DFT results

With optB86b-vdW on r2SCAN geometries, we obtain for Hf diffusion via vacancies in Ru<sub>2</sub>Al<sub>3</sub> (I4/mmm) (Hf substituting for Ru together with an Ru vacancy as the initial state, whose lowest-energy solute-vacancy complex places Hf on an Al site) (remark: not checked against measurements; the host rearranges differently round the pair and the lone vacancy) a vacancy–solute binding energy, positive for attraction of 0.27 eV.

With PBEsol on r2SCAN geometries, we obtain for W diffusion via vacancies in vanadium aluminum carbide (V<sub>2</sub>AlC) (P6<sub>3</sub>/mmc) (Al-site substitutional–vacancy pair, vacancy also on the Al site) (remark: not checked against measurements) a vacancy–solute binding energy, positive for attraction of -0.02 eV.

Calculations on Os diffusion via vacancies in ruthenium monosilicide (RuSi) (Pm-3m) (Os substituting for Si together with an Si vacancy as the initial state, whose lowest-energy solute-vacancy complex places Os on an Ru site) with optB86b-vdW on r2SCAN geometries (remark: not checked against measurements; may not be converged with the cell's size; the host rearranges differently round the pair and the lone vacancy) yield a vacancy–solute binding energy, positive for attraction of 0.66 eV.

Calculations on W diffusion via vacancies in ScAl (Pm-3m) (Al-site substitutional–vacancy pair, vacancy also on the Al site) with RPBE on r2SCAN geometries (remark: not checked against measurements) yield a vacancy–solute binding energy, positive for attraction of -0.13 eV.

With RPBE on r2SCAN geometries, we obtain for Be diffusion via vacancies in trimolybdenum silicide (Mo<sub>3</sub>Si) (Pm-3n) (Mo-site substitutional–vacancy pair, vacancy also on the Mo site) (remark: not checked against measurements) a vacancy–solute binding energy, positive for attraction of 0.05 eV.

With PBEsol on r2SCAN geometries, we obtain for Bi diffusion via vacancies in zirconium diboride (ZrB<sub>2</sub>) (P6/mmm) (Zr-site substitutional–vacancy pair, vacancy also on the Zr site) (remark: not checked against measurements; may not be converged with the cell's size) a vacancy–solute binding energy, positive for attraction of 0.52 eV.

Calculations on K diffusion via vacancies in titanium disilicide (TiSi<sub>2</sub>) (Fddd) (on the Si sublattice, in a pair with one Si vacancy, cell setting with a < b < c) with DFT (r2SCAN) (remark: not checked against measurements) yield a vacancy–solute binding energy, positive for attraction of 1.68 eV.

Calculations on Mg diffusion via vacancies in platinum dialuminide (PtAl<sub>2</sub>) (Fm-3m) (Al-site substitutional–vacancy pair, vacancy also on the Al site) with PBEsol on r2SCAN geometries (remark: not checked against measurements) yield a vacancy–solute binding energy, positive for attraction of 0.07 eV.

Calculations on Nb diffusion via vacancies in molybdenum mononitride (MoN) (Pnma) (Mo-site substitution plus Mo vacancy, b < c < a cell convention) with optB86b-vdW on r2SCAN geometries (remark: not checked against measurements; the perfect host can distort, which makes this less sure) yield a vacancy–solute binding energy, positive for attraction of 0.17 eV.

With optB86b-vdW on r2SCAN geometries, we obtain for Fe diffusion via vacancies in zirconium nitride (ZrN) (Fm-3m) (Zr-site substitutional–vacancy pair, vacancy also on the Zr site) (remark: not checked against measurements) a vacancy–solute binding energy, positive for attraction of 0.05 eV.

With RPBE on r2SCAN geometries, we obtain for Mg migration by the vacancy mechanism in HfC (Fm-3m) (on Hf's site, paired with a vacancy of Hf) (remark: not checked against measurements) a vacancy–solute binding energy, positive for attraction of 1.50 eV.

Calculations on Ca migration by the vacancy mechanism in V2N (P-31m) (on V's site, paired with a vacancy of V) with RPBE on r2SCAN geometries (remark: not checked against measurements) yield a vacancy–solute binding energy, positive for attraction of 1.21 eV.

With PBEsol on r2SCAN geometries, we obtain for Mo migration by the vacancy mechanism in IrAl (Pm-3m) (on Ir's site, paired with a vacancy of Ir) (remark: not checked against measurements; may not be converged with the cell's size; a structure wasn't relaxed in its final electronic state) a vacancy–solute binding energy, positive for attraction of -0.33 eV.

With optB86b-vdW on r2SCAN geometries, we obtain for Zn diffusion via vacancies in niobium trialuminide (NbAl<sub>3</sub>) (I4/mmm) (Al-site substitutional–vacancy pair, vacancy also on the Al site) (remark: not checked against measurements) a vacancy–solute binding energy, positive for attraction of -0.07 eV.

Calculations on In diffusion via vacancies in pentatitanium trisilicide (Ti<sub>5</sub>Si<sub>3</sub>) (P6<sub>3</sub>/mcm) (Ti-site substitutional–vacancy pair, vacancy also on the Ti site) with PBEsol on r2SCAN geometries (remark: not checked against measurements) yield a vacancy–solute binding energy, positive for attraction of 0.30 eV.

With RPBE on r2SCAN geometries, we obtain for Bi diffusion via vacancies in tantalum nitride (TaN) (P-62m) (Ta-site substitutional–vacancy pair, vacancy also on the Ta site) (remark: not checked against measurements; may not be converged with the cell's size) a vacancy–solute binding energy, positive for attraction of 0.08 eV.

With DFT (r2SCAN), we obtain for Pt diffusion via vacancies in molybdenum phosphide (MoP) (P-6m2) (Mo-site substitutional–vacancy pair, vacancy also on the Mo site) (remark: not checked against measurements; a structure wasn't relaxed in its final electronic state) a vacancy–solute binding energy, positive for attraction of 0.29 eV.

With RPBE on r2SCAN geometries, we obtain for Re diffusion via vacancies in niobium disilicide (NbSi<sub>2</sub>) (P6<sub>2</sub>22) (Nb-site substitutional–vacancy pair, vacancy also on the Nb site) (remark: not checked against measurements) a vacancy–solute binding energy, positive for attraction of 0.34 eV.

With PBEsol on r2SCAN geometries, we obtain for Ni diffusion via vacancies in molybdenum monocarbide (MoC) (P-6m2) (Mo-site substitutional–vacancy pair, vacancy also on the Mo site) (remark: not checked against measurements) a vacancy–solute binding energy, positive for attraction of 0.36 eV.

Calculations on Y diffusion via vacancies in Ti<sub>2</sub>AlN (P6<sub>3</sub>/mmc) (Al-site substitutional–vacancy pair, vacancy also on the Al site) with RPBE on r2SCAN geometries (remark: not checked against measurements) yield a vacancy–solute binding energy, positive for attraction of 0.37 eV.

With DFT (r2SCAN), we obtain for Ta diffusion via vacancies in trinickel silicide (Ni<sub>3</sub>Si) (Pm-3m) (Ni-site substitutional–vacancy pair, vacancy also on the Ni site) (remark: not checked against measurements) a vacancy–solute binding energy, positive for attraction of 0.32 eV.

With RPBE on r2SCAN geometries, we obtain for Ag diffusion via vacancies in Nb<sub>4</sub>N<sub>3</sub> (I4/mmm) (Nb-site substitutional–vacancy pair, vacancy also on the Nb site) (remark: not checked against measurements) a vacancy–solute binding energy, positive for attraction of 0.40 eV.